## otherwise H-covered Ge(110), gain peak (mostly the umbrella of CH3 bonded to Si) in the infrared difference spectrum (after less before, reacting groups only, field normal to the surface, 20 cm-1 line width) of the step SiH3CH3(g) → SiH2CH3* + H* (at two bonded surface atoms (bare Ge and bare Ge)), 1.4 nm² cell
r²SCAN+rVV10 results
remark: not checked against measurements; the product may have lower forms
increase in infrared intensity per cell (equivalent single line of the same height): 3.5 km/mol

## β-Si3N4(0001) with OH and NH coverages of 6.0 and 6.0 nm⁻², gain peak (mostly the N-H stretch of weakly hydrogen-bonded NH bonded to two Si) in the infrared difference spectrum (after less before, reacting groups only, field normal to the surface, 20 cm-1 line width) of the step O-H* + SiMe3(NMe2) → O-SiMe3* + HNMe2, 1.5 nm² supercell
r²SCAN+rVV10 results
remark: not checked against measurements; the product may have lower forms
increase in infrared intensity per cell (equivalent single line of the same height): 28 km/mol